DFT results

## Te-doped 3C-SiC (F-43m, 7.6×10²⁰ cm⁻³, 1.56% of C sites substituted), non-SOC calculation, ordered array of neutral impurities, host at its undoped r2SCAN lattice constants
DFT-r2SCAN results
remark: not checked against measurements
doping-induced shift of the lowest level of the split conduction band edge: -0.463 eV
unfolding weight of the lowest-energy CBM sublevel: 31 %
dopant-induced shift of the second-lowest CBM sublevel: 0.019 eV
unfolded spectral weight of the second-lowest component of the split conduction band minimum: 66 %

## In-substituted Ge (Fd-3m, dopant site fraction 3.12%, dopant density 1.4×10²¹ cm⁻³), neutral dopants arranged periodically, fixed undoped r2SCAN cell, without spin-orbit interaction, Ec evaluated at L
LAK on r2SCAN geometries results
remark: not checked against measurements
doping-induced shift of the lowest level of the split conduction band edge: 0.047 eV
unfolding weight of the lowest-energy CBM sublevel: 72 %
dopant-induced shift of the second-lowest CBM sublevel: 0.369 eV
unfolded spectral weight of the second-lowest component of the split conduction band minimum: 17 %

## 3C-SiC (F-43m) with Ge on 0.926% of the C sites (4.5×10²⁰ cm⁻³), periodic array of neutral dopants, at the undoped r2SCAN lattice, no spin-orbit coupling
TASK on r2SCAN geometries results
remark: not checked against measurements
doping-induced shift of the lowest level of the split conduction band edge: -0.070 eV
unfolding weight of the lowest-energy CBM sublevel: 33 %
dopant-induced shift of the second-lowest CBM sublevel: 0.022 eV
unfolded spectral weight of the second-lowest component of the split conduction band minimum: 66 %

## Ge-doped 3C-SiC (F-43m, 7.6×10²⁰ cm⁻³, 1.56% of C sites substituted), non-SOC calculation, ordered array of neutral impurities, host at its undoped r2SCAN lattice constants
TASK on r2SCAN geometries results
remark: not checked against measurements
doping-induced shift of the lowest level of the split conduction band edge: -0.120 eV
unfolding weight of the lowest-energy CBM sublevel: 33 %
dopant-induced shift of the second-lowest CBM sublevel: 0.036 eV
unfolded spectral weight of the second-lowest component of the split conduction band minimum: 66 %

## P42/mnm SnO2 with [As_Sn] = 1.7×10²¹ cm⁻³ (6.25% of Sn sites), non-SOC calculation, ordered array of neutral impurities, host at its undoped r2SCAN lattice constants
DFT-r2SCAN results
remark: not checked against measurements
doping-induced shift of the lowest level of the split conduction band edge: -0.494 eV
unfolding weight of the lowest-energy CBM sublevel: 87 %
dopant-induced shift of the second-lowest CBM sublevel: 2.058 eV
unfolded spectral weight of the second-lowest component of the split conduction band minimum: 11 %

## heavily doped InAs (F-43m) with 3.7% substitution of In by C ([C] = 6.6×10²⁰ cm⁻³), periodic doping, neutral charge state, lattice vectors held at pristine r2SCAN+rVV10 values, SOC off
HSE06 on r2SCAN geometries results
remark: not checked against measurements; its carriers are neither clearly free nor bound; the conduction band edge is ill-defined
doping-induced shift of the lowest level of the split conduction band edge: -0.737 eV
unfolding weight of the lowest-energy CBM sublevel: 51 %
dopant-induced shift of the second-lowest CBM sublevel: 0.557 eV
unfolded spectral weight of the second-lowest component of the split conduction band minimum: 44 %

## heavily doped GaAs (F-43m) with 1.56% substitution of As by Se ([Se] = 3.4×10²⁰ cm⁻³), non-SOC calculation, ordered array of neutral impurities, host at its undoped r2SCAN lattice constants
LAK on r2SCAN geometries results
remark: not checked against measurements
doping-induced shift of the lowest level of the split conduction band edge: -0.081 eV
unfolding weight of the lowest-energy CBM sublevel: 88 %
dopant-induced shift of the second-lowest CBM sublevel: 0.158 eV
unfolded spectral weight of the second-lowest component of the split conduction band minimum: 10 %

## 4H-SiC (P63mc) with P on 2.08% of the C sites (1.0×10²¹ cm⁻³), periodic array of neutral dopants, site beside 4 Si (hexagonal), at the undoped r2SCAN lattice, site symmetry 3m, no spin-orbit coupling
HSE06 on r2SCAN geometries results
remark: not checked against measurements; another form is close in energy, and other methods may prefer it
doping-induced shift of the lowest level of the split conduction band edge: -0.323 eV
unfolding weight of the lowest-energy CBM sublevel: 27 %
dopant-induced shift of the second-lowest CBM sublevel: -0.045 eV
unfolded spectral weight of the second-lowest component of the split conduction band minimum: 73 %

## 2H-MoSe2 (P63/mmc) with Re on 12.5% of the Mo sites (2.0×10²¹ cm⁻³), bulk layered crystal, periodic array of neutral dopants, at the undoped r2SCAN+rVV10 lattice, no spin-orbit coupling
TASK on r2SCAN+rVV10 geometries results
remark: not checked against measurements
spin-down (minority) shift on doping of the lowest branch of the split conduction band edge: -0.214 eV
minority-spin CB edge spectral weight in the lowest split component: 14 %
ΔE_CBM (doped − undoped, 2nd-lowest sublevel, minority spin): -0.054 eV
minority-spin spectral weight of the second-lowest level of the split conduction band edge: 70 %

## hexagonal SiC (4H, P6₃mc) with 3.0×10²¹ As atoms/cm³ occupying 6.25% of the C positions, charge-neutral periodic doping, hexagonal site bonded to 4 silicon atoms, cell fixed to the undoped r2SCAN lattice, dopant site symmetry 3m, no spin-orbit interaction
LAK on r2SCAN geometries results
remark: not checked against measurements; another form is close in energy, and other methods may prefer it; its carriers are neither clearly free nor bound; the conduction band edge is ill-defined
doping-induced shift of the lowest level of the split conduction band edge: -1.777 eV
unfolding weight of the lowest-energy CBM sublevel: 14 %
dopant-induced shift of the second-lowest CBM sublevel: -0.261 eV
unfolded spectral weight of the second-lowest component of the split conduction band minimum: 15 %
doping-induced shift of the third-lowest CBM sublevel: 0.015 eV
spectral weight of the third-lowest level into which the conduction band edge splits: 44 %

## 4H-SiC (P63mc) with Al on 2.78% of the Si sites (1.3×10²¹ cm⁻³), periodic array of neutral dopants, site beside 4 C (hexagonal), at the undoped r2SCAN lattice, site symmetry 3m, no spin-orbit coupling
DFT-r2SCAN results
remark: not checked against measurements; another form is close in energy, and other methods may prefer it
doping-induced shift of the lowest level of the split conduction band edge: 0.053 eV
unfolding weight of the lowest-energy CBM sublevel: 91 %
dopant-induced shift of the second-lowest CBM sublevel: 0.241 eV
unfolded spectral weight of the second-lowest component of the split conduction band minimum: 9 %

## 3C-SiC (F-43m) with In on 0.926% of the C sites (4.5×10²⁰ cm⁻³), periodic array of neutral dopants, at the undoped r2SCAN lattice, no spin-orbit coupling
LAK on r2SCAN geometries results
remark: not checked against measurements
spin-down (minority) shift on doping of the lowest branch of the split conduction band edge: -0.100 eV
minority-spin CB edge spectral weight in the lowest split component: 32 %
ΔE_CBM (doped − undoped, 2nd-lowest sublevel, minority spin): 0.044 eV
minority-spin spectral weight of the second-lowest level of the split conduction band edge: 66 %

## heavily doped InAs (F-43m) with 3.12% substitution of In by Ge ([Ge] = 5.6×10²⁰ cm⁻³), periodic doping, neutral charge state, lattice vectors held at pristine r2SCAN+rVV10 values, SOC off
TASK on r2SCAN geometries results
remark: not checked against measurements
doping-induced shift of the lowest level of the split conduction band edge: -0.217 eV
unfolding weight of the lowest-energy CBM sublevel: 86 %
dopant-induced shift of the second-lowest CBM sublevel: 0.699 eV
unfolded spectral weight of the second-lowest component of the split conduction band minimum: 11 %